crystal	system	theory	hole effective mass (harmonic mean over directions) [m_e]
SnLaSbTe<sub>4</sub>	two-dimensional crystal	revTPSS	0.293